PBEsol on HSE06 geometries predicts that substitutional Sb adjacent to substitutional Zn in c-silicon (charge 0, spin 1/2, about Cs symmetry, nucleus: Si with 4 Si at 2.35 to 2.36 Å, 3.79 Å from the atom with the most spin, mean of 2 alike, the higher in isotropic coupling's size of 2 such) (remark: probably depends on the cell's size; the isotropic part lacks core polarization) has a ²⁹Si isotropic hyperfine coupling constant of -5.20 MHz and an anisotropic HF interaction constant b for ²⁹Si (defined by A∥ = a + 2b) of -2.40 MHz.